Within DFT-HSE06, WNiIrCo (space group No. 40) (remark: doubtful: the cells may be in different spin or electronic states, so their differences needn't come from the stated change) is found to have a ΔH_mix relative to WIr2Co (Ama2) and WNi2Co (Ama2) of -88.97 meV atom⁻¹.